compound; space group; functional; result
Cu2ZnSiSe4; I-4; r2SCAN shifted to the HSE06 gap; "refractive index at 589 nm (across c) 3.10; refractive index at 589 nm (along c) 3.06"
Sr2Au4Ga3Sn; P-4m2; r2SCAN; "electrons per atom (filled shells, Sn 5s) 1.5; band centre from the Fermi level (filled shells, Sn 5s) -7.50 eV; electrons per atom (filled shells, Sn 5p) 3.0; band centre from the Fermi level (filled shells, Sn 5p) -3.21 eV"